Calculated properties

BEEF-vdW run on HfCo2Cu in P4/mmm, no. 123 (remark: without LO-TO splitting) finished: highest optical phonon frequency at Γ = 241 cm⁻¹
r2SCAN meta-GGA run on SrAgZnGa in R3m, no. 160, on the lattice of SrPdZnGa finished: mean nearest-neighbour distance = 2.763 Å, mean distance between the silver site and the 6 closest atoms = 2.694 Å
HISS+SOC run on CoPdP in P4/nmm finished: volume per atom = 12.0 Å^3/atom
r2SCAN meta-GGA run on AuBiOS in Cmme, no. 67 (remark: without LO-TO splitting) finished: highest optical phonon frequency at Γ = 430 cm⁻¹
AM05 run on Hf2Ti2CN3 in Pmmm, no. 47 finished: density of states within about 0.2 eV of the Fermi energy = 0.337 states/eV per atom
HSE06 hybrid DFT run on zinc tin antimonide in I-42d, no. 122 finished: calculated minimum vertical band gap = 0.498 eV; vs experiment: band gap = 0.4 eV (chalcopyrite, 298 K)
HSE06 hybrid DFT run on FePd5 in P-62m, no. 189 finished: calculated VBM–CBM gap = 0.00 eV
r2SCAN+rVV10 run on Ga3VO7 in R3m, no. 160, +1% biaxial strain in the (11-20) plane finished: strain-induced change in total energy = 1.723 meV atom⁻¹, avg. in-plane stress (+ = tension) = 2.353 GPa